Calculated properties

Mn on Mg's site in MgO (Fm-3m) (charge +2, spin 3/2, about Oh symmetry) was studied in r2SCAN on HSE06 geometries, where its total spin population on the Mg atoms equals 0.02 electrons, its total spin population on the Mn atoms equals 2.86 electrons and its total spin population on the O atoms equals 0.11 electrons.